Simulation summary

At the DD-RSH-CAM level, Ir on Zn's site in wurtzite ZnO (P63mc) shows a r_min(Ir–O), charge state q = +3 of 1.82 Å, an off-center displacement of Ir (charge state +3) of 0.30 Å, a r_min(Ir–O), charge state q = +2 of 1.90 Å, an off-center displacement of Ir (charge state +2) of 0.34 Å, a r_min(Ir–O), charge state q = +1 of 1.97 Å and an off-center displacement of Ir (charge state +1) of 0.35 Å. According to HSE06, an Ir_{Ti} center in anatase TiO2 (I41/amd, no. 141) has a r_min(Ir–O), charge state q = +4 of 1.77 Å, an off-center displacement of Ir (charge state +4) of 0.10 Å, a r_min(Ir–O), charge state q = +3 of 1.85 Å, an off-center displacement of Ir (charge state +3) of 0.00 Å, a r_min(Ir–O), charge state q = +2 of 1.91 Å and an off-center displacement of Ir (charge state +2) of 0.00 Å.